## magnesium–zinc neutral-atom pair in isolation, lowest-energy state found, with respect to the isolated atoms
scalar-relativistic CCSD(T) results
remark: not checked against measurements
interatomic potential at 0.5 Å: 717.9 eV
interatomic potential at 0.6 Å: 417.1 eV
interatomic potential at 0.7 Å: 255.7 eV
interatomic potential at 0.8 Å: 154.4 eV
interatomic potential at 0.9 Å: 93.77 eV
interatomic potential at 1 Å: 58.95 eV

## Y_Mo in free-standing monolayer 2H-MoS₂
rev-vdW-DF2 results
remark: not checked against measurements
E_f(q = 0), μ_Y = μ(hcp Y), μ_Mo = μ(bcc Mo): 1.13 eV